Computed values

Compound & Symmetry & Method & Result \\
\hline
KIn4Br5 & I4/m & r2SCAN+rVV10 & average atomic basin volume of potassium from Bader analysis 21.3 Å³; average atomic basin volume of indium from Bader analysis 31.8 Å³; average atomic basin volume of bromine from Bader analysis 40.5 Å³ \\
La2Pt3Ge & Fmmm & r2SCAN & average atomic basin volume of lanthanum from Bader analysis 21.0 Å³; average atomic basin volume of platinum from Bader analysis 25.2 Å³; average atomic basin volume of germanium from Bader analysis 19.5 Å³ \\
TiHg & P4/mmm & r2SCAN & average atomic basin volume of titanium from Bader analysis 12.5 Å³; average atomic basin volume of mercury from Bader analysis 24.7 Å³ \\
ordered YZnIn0.5Al0.5 & Cm & r2SCAN & average atomic basin volume of yttrium from Bader analysis 17.0 Å³; average atomic basin volume of zinc from Bader analysis 23.5 Å³; average atomic basin volume of indium from Bader analysis 28.4 Å³; average atomic basin volume of aluminum from Bader analysis 20.2 Å³ \\
marcasite-type RuTe2 & - & r2SCAN & average atomic basin volume of ruthenium from Bader analysis 17.7 Å³; average atomic basin volume of tellurium from Bader analysis 25.8 Å³ \\
Sc3Au2Zn7 & R-3m & r2SCAN & average atomic basin volume of scandium from Bader analysis 12.5 Å³; average atomic basin volume of gold from Bader analysis 22.3 Å³; average atomic basin volume of zinc from Bader analysis 17.0 Å³ \\
RbAlF4 & Pmmn & r2SCAN & average atomic basin volume of rubidium from Bader analysis 23.7 Å³; average atomic basin volume of aluminum from Bader analysis 3.0 Å³; average atomic basin volume of fluorine from Bader analysis 13.8 Å³ \\
Fe5B2As & I4/mcm & r2SCAN & average atomic basin volume of iron from Bader analysis 10.1 Å³; average atomic basin volume of boron from Bader analysis 8.1 Å³; average atomic basin volume of arsenic from Bader analysis 16.1 Å³ \\
Cs4CdU3O12 & Im-3m & r2SCAN & average atomic basin volume of cesium from Bader analysis 28.1 Å³; average atomic basin volume of cadmium from Bader analysis 16.1 Å³; average atomic basin volume of uranium from Bader analysis 14.3 Å³; average atomic basin volume of oxygen from Bader analysis 14.0 Å³ \\
TlInGa2Br8 & I-4m2 & r2SCAN+rVV10 & average atomic basin volume of thallium from Bader analysis 30.3 Å³; average atomic basin volume of indium from Bader analysis 29.0 Å³; average atomic basin volume of gallium from Bader analysis 12.8 Å³; average atomic basin volume of bromine from Bader analysis 40.8 Å³ \\
Ag2S & P212121 & r2SCAN & average atomic basin volume of silver from Bader analysis 17.4 Å³; average atomic basin volume of sulfur from Bader analysis 20.0 Å³ \\
La2Au3Zn6 & P-62m & r2SCAN & average atomic basin volume of lanthanum from Bader analysis 22.1 Å³; average atomic basin volume of gold from Bader analysis 26.2 Å³; average atomic basin volume of zinc from Bader analysis 16.3 Å³ \\
Y6Co2Ge & Immm & r2SCAN & average atomic basin volume of yttrium from Bader analysis 21.2 Å³; average atomic basin volume of cobalt from Bader analysis 27.7 Å³; average atomic basin volume of germanium from Bader analysis 39.1 Å³ \\
AgTe2F11 & Ima2 & r2SCAN & average atomic basin volume of silver from Bader analysis 21.9 Å³; average atomic basin volume of tellurium from Bader analysis 12.0 Å³; average atomic basin volume of fluorine from Bader analysis 16.0 Å³ \\
LaAuAl4 & Cmcm & r2SCAN & average atomic basin volume of lanthanum from Bader analysis 22.6 Å³; average atomic basin volume of gold from Bader analysis 34.8 Å³; average atomic basin volume of aluminum from Bader analysis 15.6 Å³ \\
Cs3TlMn2Br8 & P-3m1 & r2SCAN+U+rVV10 & average atomic basin volume of cesium from Bader analysis 42.9 Å³; average atomic basin volume of thallium from Bader analysis 29.7 Å³; average atomic basin volume of manganese from Bader analysis 15.1 Å³; average atomic basin volume of bromine from Bader analysis 44.8 Å³ \\
La3Ni4Ge2 & C2/m & r2SCAN & average atomic basin volume of lanthanum from Bader analysis 22.2 Å³; average atomic basin volume of nickel from Bader analysis 18.3 Å³; average atomic basin volume of germanium from Bader analysis 22.6 Å³ \\
K2ScInI6 & R3 & r2SCAN+rVV10 & average atomic basin volume of potassium from Bader analysis 23.4 Å³; average atomic basin volume of scandium from Bader analysis 11.5 Å³; average atomic basin volume of indium from Bader analysis 30.6 Å³; average atomic basin volume of iodine from Bader analysis 54.2 Å³ \\
Pt3InGa2 & P21/m & r2SCAN & average atomic basin volume of platinum from Bader analysis 21.1 Å³; average atomic basin volume of indium from Bader analysis 17.0 Å³; average atomic basin volume of gallium from Bader analysis 12.1 Å³ \\
LaAuIn4 & Cmcm & r2SCAN & average atomic basin volume of lanthanum from Bader analysis 25.0 Å³; average atomic basin volume of gold from Bader analysis 26.0 Å³; average atomic basin volume of indium from Bader analysis 24.9 Å³ \\
Pd8Ga2Bi & C2/m & r2SCAN & average atomic basin volume of palladium from Bader analysis 16.5 Å³; average atomic basin volume of gallium from Bader analysis 11.2 Å³; average atomic basin volume of bismuth from Bader analysis 19.8 Å³ \\
LiTlNpSe3 & Cmcm & r2SCAN+rVV10 & average atomic basin volume of lithium from Bader analysis 3.5 Å³; average atomic basin volume of thallium from Bader analysis 30.7 Å³; average atomic basin volume of neptunium from Bader analysis 20.4 Å³; average atomic basin volume of selenium from Bader analysis 34.6 Å³ \\
Gd3Cu4Sn4 & Immm & r2SCAN & average atomic basin volume of gadolinium from Bader analysis 18.7 Å³; average atomic basin volume of copper from Bader analysis 16.4 Å³; average atomic basin volume of tin from Bader analysis 27.0 Å³ \\
BaRh4As2 & P42/mnm & r2SCAN & average atomic basin volume of barium from Bader analysis 21.8 Å³; average atomic basin volume of rhodium from Bader analysis 16.7 Å³; average atomic basin volume of arsenic from Bader analysis 16.9 Å³ \\
LaFe2Ga2C & P4/mmm & r2SCAN & average atomic basin volume of lanthanum from Bader analysis 20.8 Å³; average atomic basin volume of iron from Bader analysis 11.9 Å³; average atomic basin volume of gallium from Bader analysis 17.7 Å³; average atomic basin volume of carbon from Bader analysis 11.7 Å³ \\
Y3Ru2Ir & P4/mmm & r2SCAN & average atomic basin volume of yttrium from Bader analysis 14.0 Å³; average atomic basin volume of ruthenium from Bader analysis 24.6 Å³; average atomic basin volume of iridium from Bader analysis 26.3 Å³ \\
patronite VS4 & C2/c & r2SCAN+rVV10 & average atomic basin volume of vanadium from Bader analysis 8.8 Å³; average atomic basin volume of sulfur from Bader analysis 24.1 Å³ \\
Y2ScRh4Ge3 & P-4m2 & r2SCAN & average atomic basin volume of yttrium from Bader analysis 15.6 Å³; average atomic basin volume of scandium from Bader analysis 10.8 Å³; average atomic basin volume of rhodium from Bader analysis 21.5 Å³; average atomic basin volume of germanium from Bader analysis 17.6 Å³ \\
Ta2Ge & I4/mcm & r2SCAN & average atomic basin volume of tantalum from Bader analysis 16.6 Å³; average atomic basin volume of germanium from Bader analysis 17.1 Å³ \\
Mg4PdGa3 & P4/mmm & r2SCAN & average atomic basin volume of magnesium from Bader analysis 6.1 Å³; average atomic basin volume of palladium from Bader analysis 30.4 Å³; average atomic basin volume of gallium from Bader analysis 28.7 Å³ \\
Th6TcPb2 & P-62m & r2SCAN & average atomic basin volume of thorium from Bader analysis 29.1 Å³; average atomic basin volume of technetium from Bader analysis 25.8 Å³; average atomic basin volume of lead from Bader analysis 34.0 Å³ \\
MgHf & P-3m1 & r2SCAN & average atomic basin volume of magnesium from Bader analysis 16.4 Å³; average atomic basin volume of hafnium from Bader analysis 28.8 Å³ \\